- trigonal CsGeSbI6 in P312, no. 149: HSE06 formation energy -0.7 eV per atom
- Ti3S2Se2Te2 in P3m1: HSE06+D3(BJ) (remark: doubtful: it includes the strain energy of another functional's geometry) formation energy -1.2 eV per atom
- Ba2Zr2O5 in P4/mmm: r²SCAN formation energy -3.3 eV per atom
- cubic ordered Sn0.5Ge2.5N4 in F-43m, no. 216: rev-vdW-DF2 formation energy 0.0 eV per atom
- hexagonal U3O8 in P-62m, no. 189: r²SCAN formation energy -3.4 eV per atom [experiment: U3O8 (orthorhombic, Amm2): formation enthalpy -3574.8 kJ/mol (298 K)]
- ZrPd5Zn in P4/mmm: r²SCAN formation energy -0.6 eV per atom
- monoclinic VPt2Se3Te3 in Cm, no. 8: rev-vdW-DF2 formation energy -0.3 eV per atom
- monoclinic Mo2WGa3O12 in C2/m, no. 12: LDA (remark: doubtful: it includes the strain energy of another functional's geometry) formation energy -2.3 eV per atom
- cubic Pb2ScNbO6 in Fm-3m: vdW-DF-cx (remark: doubtful: it includes the strain energy of another functional's geometry) formation energy -2.5 eV per atom
- AlPd3 in Pm-3m: LAK formation energy -0.5 eV per atom
- cubic MgTaCu4 in F-43m, no. 216: MS0 formation energy 0.1 eV per atom
- rhombohedral TiRuO3 in R3c, no. 161: PBEsol formation energy -2.1 eV per atom